Computed values

According to DFT-HSE06, a Si dangling bond (backed by three O) near the interface of SiO2 on Si(001) (model 3) (3.6 Å into the amorphous SiO2 from interface 2, total charge 0, reaction: Si• + H2O → Si-OH + H) (remark: one path at one site in one model; the bonds that change differ from those named; not checked against measurements) has an apparent reaction barrier measured from the isolated neutral dangling bond and gaseous H2O of 0.30 eV.